Simulation summary

Q: What does r²SCAN give for In3GaTeS3 (space group Pm)?
A: The cell parameter a is 4.898 Å, the b-axis lattice constant is 4.003 Å, the lattice parameter c is 10.68 Å, the density is 5.058 g/cm3, the mean distance to the closest neighbouring atom is 2.514 Å and the β (conventional cell) is 90.80 °.

Task: estimate the optB86b-vdW result for orthorhombic CuAuMg₆Zn₄ (space group Imm2).
Answer: N(E) within ~0.4 eV of E_F 0.262 states/eV per atom